Simulation summary

| Formula | Symmetry | Theory | Volume [Å³ per atom] |
|---|---|---|---|
| MgSc₂Pd₃ | P4/mmm | r2SCAN+SOC | 17 |
| Sb₃Ga₂PAs₄ | Imm2 | DFT-LDA | 26 |
| TaW₂ | Cmmm | PET-OMat-S (machine-learned potential) | 17 |
| Heusler TaCo₂Al | - | SevenNet-0 (machine-learned potential) | 13 |